DFT (r2SCAN) predicts that a Sn-for-Si substitution in beta-trisilicon tetranitride (P6_3/m, No. 176) (overall spin moment 0 μB when the defect charge is 0, 1 μB when it is -1) (remark: one charge is never the lowest (negative U); this method missed its lab check) has an acceptor ionization energy (-1/0) of 4.45 eV and a (-1/0) thermodynamic transition level below the conduction band edge of 0.53 eV. HISS predicts that a Ge-for-Al substitution in w-aluminium nitride (overall spin moment 1 μB when the defect charge is 0, 0 μB when it is -1) (remark: one charge is never the lowest (negative U); this method missed its lab check) has an acceptor ionization energy (-1/0) of 4.78 eV and a (-1/0) thermodynamic transition level below the conduction band edge of 1.84 eV. HISS gives H at an interstitial site in monoclinic zirconium(IV) oxide (total magnetization (μB): 1 for q = 0, 0 for q = -1, metastable minimum for q = 0) (remark: one charge is never the lowest (negative U); this method missed its lab check) an acceptor ionization energy (-1/0) of 3.18 eV and a (-1/0) thermodynamic transition level below the conduction band edge of 2.96 eV. DD-r2SCAN predicts that Ir at an interstitial site in α-gallium mononitride (minimum-energy configuration at every charge state) (remark: not checked against measurements) has a (+1/+3) thermodynamic transition level above the valence band edge of 1.39 eV, a pressure derivative of the (+3/+1) level position above the valence-band maximum of 18 meV/GPa and a pressure dependence of the (+3/+1) level depth below E_C, d(E_C − E_T)/dP of 20 meV/GPa. DFT (r2SCAN) predicts that Cr on Ge's site in diamond-cubic Ge (Fd-3m) (in its lowest form at each charge) has an acceptor ionization energy (-1/0) of 0.36 eV, a pressure derivative of the (0/-1) level position above the valence-band maximum of 7 meV/GPa and a pressure dependence of the (0/-1) level depth below E_C, d(E_C − E_T)/dP of 40 meV/GPa. Measurements on Ge (Fd-3m) find a defect level above the valence band of 0.12 eV (for Cr, 300 K, acceptor). DD-r2SCAN predicts that a Si-site vacancy paired with an O-for-C substitution in 4H-carborundum (minimum-energy configuration at every charge state) (remark: not checked against measurements) has a (0/+1) thermodynamic transition level above the valence band edge of 1.22 eV, a pressure derivative of the (+1/0) level position above the valence-band maximum of -8 meV/GPa and a pressure dependence of the (+1/0) level depth below E_C, d(E_C − E_T)/dP of 11 meV/GPa. r2SCAN+rVV10 + spin-orbit coupling predicts that Ag on Sn's site in free-standing monolayer 1T-SnS2 (remark: such values missed their lab check) has an acceptor ionization energy (-1/0) of 1.26 eV, a (-1/0) thermodynamic transition level below the conduction band edge of 0.69 eV, a defect level ε(0/-1) with respect to the vacuum level of -5.85 eV, a (-2/-1) thermodynamic transition level above the valence band edge of 2.42 eV, a (-2/-1) thermodynamic transition level below the conduction band edge of -0.47 eV and a defect level ε(-1/-2) with respect to the vacuum level of -4.69 eV. r2SCAN+rVV10 with HSE06 band edges gives an Er-for-Sb substitution in orthorhombic diantimony triselenide (Wyckoff 4c, CN = 6 (Se), d_avg = 2.95 Å) (remark: the carriers may be the host's own; a charge may not be stable; 4f levels left out) a (0/+2) thermodynamic transition level above the valence band edge of 0.27 eV, a (0/+2) thermodynamic transition level below the conduction band edge of 1.14 eV, a (-2/0) thermodynamic transition level above the valence band edge of 1.28 eV and a (-2/0) thermodynamic transition level below the conduction band edge of 0.13 eV. rev-vdW-DF2 predicts that Ta substitutional at the Pt site of freestanding single-layer 1T-PtSe2 (remark: such values missed their lab check) has a (0/+1) thermodynamic transition level above the valence band edge of 0.73 eV, a donor ionization energy (0/+1) of 0.58 eV, a defect level ε(+1/0) with respect to the vacuum level of -5.14 eV, an acceptor ionization energy (-1/0) of 1.50 eV, a (-1/0) thermodynamic transition level below the conduction band edge of -0.20 eV and a defect level ε(0/-1) with respect to the vacuum level of -4.36 eV. hybrid DFT (HSE06) gives the O_Te + V_Te pair on opposite faces of a free-standing 2H-MoTe2 monolayer (remark: a charge is only barely stable; such values missed their lab check) a (+1/+2) thermodynamic transition level above the valence band edge of -0.30 eV, a (+1/+2) thermodynamic transition level below the conduction band edge of 1.87 eV, a defect level ε(+2/+1) with respect to the vacuum level of -5.52 eV, a (0/+1) thermodynamic transition level above the valence band edge of 0.05 eV, a donor ionization energy (0/+1) of 1.52 eV and a defect level ε(+1/0) with respect to the vacuum level of -5.17 eV. G₀W₀@r2SCAN + r2SCAN+rVV10 relaxation energies predicts that a Cl-for-S substitution in 2H-moly disulfide (P6_3/mmc, No. 194) (remark: not converged with the cell's size; not checked against measurements) has a (0/+1) thermodynamic transition level above the valence band edge of 0.92 eV. PBEsol on r2SCAN geometries predicts that an extra Ni atom in hydrogenated amorphous silicon nitride (SiN:H) with 20% H (mean over cells' lowest sites) (remark: not checked against measurements; the glass is a bond-switching model; the guest binds to a flaw of the glass in some cells) has a (+1/+2) thermodynamic transition level above the valence band edge of 0.27 eV and an acceptor ionization energy (-1/0) of 2.73 eV.